PBEsol predicts that Sn5Te7 (20-3) (space group #12) has a work function Φ of 4.84 eV.
r2SCAN gives TbMgGa3 (010) (space group #63) a work function Φ of 3.87 eV.